Calculated properties

formula	symmetry	functional	result
Au3Ga2Sr	C2/m, no. 12	r2SCAN meta-GGA	strontium 4d density of states at the Fermi energy per eV per strontium atom 0.35; gold 5d density of states at the Fermi energy per eV per gold atom 0.091; gallium 4s density of states at the Fermi energy per eV per gallium atom 0.060; gallium 4p density of states at the Fermi energy per eV per gallium atom 0.53
Al4FeSc	Pmma, no. 51	r2SCAN meta-GGA	shear modulus μ 66.8 GPa; Young's modulus 163 GPa; Poisson's ratio 0.22; mass per unit volume 3.59 g/cm3; bulk modulus under hydrostatic loading 98.0 GPa; universal anisotropy index A^U 0.48
AgAs3O8	C2/m	r2SCAN meta-GGA	elastic stiffness C44 22.8 GPa; elastic stiffness C55 34.2 GPa; elastic stiffness C66 41.1 GPa; elastic stiffness C15 -31.7 GPa; elastic stiffness C25 -19.7 GPa; elastic stiffness C35 -33.2 GPa
CrMn2Pt	P4/mmm	r2SCAN meta-GGA	mean Bader effective charge Q_B of Cr 0.59 e; mean Bader effective charge Q_B of Mn 0.53 e; mean Bader effective charge Q_B of Pt -1.64 e